When monoclinic Li4NiCo3(PO4)4 (space group Pm) is calculated with r²SCAN+U, the site moments (Ni) is -1.73 μB. When rhombohedral BiMgFe2O6 (space group R3) is calculated with r²SCAN+U, the quadrupole coupling size (Mg) is 2.51 MHz and the highest NQR line (Mg) is 0.753 MHz. We ran r²SCAN+rVV10 on monoclinic C12H26O2 (space group P2_1/c) and found that its mean Bader charge (C) is 0.11 e, its mean Bader charge (H) is 0.04 e and its mean Bader charge (O) is -1.20 e. We ran r²SCAN on tetragonal La2TiZnAs2O2 (space group P-4m2) and found that its electrons per atom (filled shells, Zn 3d) is 10, its band centre from the Fermi level (filled shells, Zn 3d) is -8.30 eV, its electrons per atom (filled shells, As 4s) is 1.6, its band centre from the Fermi level (filled shells, As 4s) is -11.88 eV, its electrons per atom (filled shells, As 4p) is 4.1 and its band centre from the Fermi level (filled shells, As 4p) is -3.61 eV. We ran r²SCAN on rhombohedral Mg2GaVO6 (space group R3) and found that its distance to the next valence band is 0.00 eV. When Ag2GeF8 (space group C2/m) is calculated with r²SCAN+rVV10, the gap slope with pressure is -21.2 meV/GPa, the calculated gap slope with log volume is 1.04 eV, the calculated least direct gap slope with log volume is 1.09 eV, the log moment slope with log volume is 0.07 and the hydrostatic bulk modulus is 49.1 GPa. When tetragonal NbZnGaAl (space group I-4m2) is calculated with r²SCAN, the mean Bader charge (Nb) is 0.54 e, the mean Bader charge (Zn) is -0.62 e, the mean Bader charge (Ga) is -0.55 e and the mean Bader charge (Al) is 0.62 e. We ran r²SCAN on La2Mn3Ge5 (space group Ibam) and found that its net moment is 0.00 μB/atom. When hexagonal Mg2IrIn3 (space group P6_3/mmc) is calculated with r²SCAN, the absorption of a small sphere in water (400 to 700 nm) is 13 μm²/μm³ and the absorption of a small sphere in water (700 to 1350 nm) is 5.6 μm²/μm³. When orthorhombic CaMgInSn (space group Pmmm) is calculated with r²SCAN, the plasma frequency is 6.25 eV, the rms Fermi velocity is 10.6 ×10⁵ m/s, the resistivity times mean free path is 13.8 ×10⁻¹⁶ Ω m², the lowest plasma frequency is 5.64 eV, the highest plasma frequency is 6.64 eV and the resistivity times mean free path along best axis is 12.9 ×10⁻¹⁶ Ω m². When monoclinic Nb9WO25 (space group C2) is calculated with r²SCAN+U, the states at the Fermi level is 0.14 per eV per atom. We ran r²SCAN+U on monoclinic CaCoGe2O6 (space group C2/c) and found that its nearest neighbours (Ge–O) is 1.72 Å, its nearest neighbours (Co–O) is 2.07 Å and its nearest neighbours (Ca–O) is 2.35 Å. We ran r²SCAN on Ag12Zn2Ga5 (space group C2/m) and found that its resistivity times mean free path along worst axis is 14.3 ×10⁻¹⁶ Ω m². When tetragonal CaMg4Pd2 (space group P4_2/mnm) is calculated with r²SCAN, the absorption of a small sphere in water (400 to 700 nm) is 28 μm²/μm³ and the absorption of a small sphere in water (700 to 1350 nm) is 3.1 μm²/μm³. We ran r²SCAN on monoclinic Ni3ZnSi5 (space group C2/c) and found that its unscreened plasma energy of free electrons is 5.55 eV, its least unscreened plasma energy over polarisations is 5.02 eV, its lowest plasmon is 19.42 eV, its sunlight absorbed by an opaque piece is 42 %, its daylight through a 10 nm film is 35 % and its width of hyperbolic range is 0.00 eV. When monoclinic Cs2FeCl5 (space group P2_1/c) is calculated with r²SCAN+U+rVV10, the mean Bader charge (Cs) is 0.88 e, the mean Bader charge (Fe) is 1.62 e and the mean Bader charge (Cl) is -0.67 e. We ran r²SCAN on SrEuSi2N4 (space group I-4) and found that its hole mass (in the ab plane) is 37 m_e. When Sr2YSbO6 (space group Fm-3m) is calculated with HSE, the calculated least direct gap is 5.50 eV, the calculated band gap with spin-orbit coupling is 5.49 eV and the calculated least direct gap with spin-orbit coupling is 5.49 eV. When monoclinic CoGaF5 (space group C2/c) is calculated with r²SCAN+U, the electrons per atom (filled shells, F 2p) is 5.6 and the band centre from the valence band top (filled shells, F 2p) is -3.69 eV. We ran r²SCAN on tetragonal Sc4RhIr3 (space group I4/mmm) and found that its resistivity times mean free path along worst axis is 28.0 ×10⁻¹⁶ Ω m². When monoclinic C3H6N8O3 (space group P2_1/c) is calculated with r²SCAN+rVV10, the energy of formation is -0.04 eV/atom. We ran r²SCAN on hexagonal Hf6FeAl2 (space group P-62m) and found that its elastic constant (C11) is 201 GPa, its elastic constant (C12) is 88.9 GPa, its elastic constant (C13) is 72.5 GPa, its elastic constant (C33) is 186 GPa and its elastic constant (C44) is 76.6 GPa. When tetragonal LaSnSe (space group I4/mmm) is calculated with r²SCAN+rVV10, the states at the Fermi level per eV per atom of its element (La 5d) is 0.57, the states at the Fermi level per eV per atom of its element (La 4f) is 0.072, the states at the Fermi level per eV per atom of its element (Sn 5s) is 0.041, the states at the Fermi level per eV per atom of its element (Sn 5p) is 0.64 and the states at the Fermi level per eV per atom of its element (Se 4p) is 0.061. When monoclinic Mg8PdGa2 (space group C2/m) is calculated with r²SCAN, the states at the Fermi level per eV per atom of its element (Pd 4d) is 0.083, the states at the Fermi level per eV per atom of its element (Ga 4s) is 0.048 and the states at the Fermi level per eV per atom of its element (Ga 4p) is 0.54.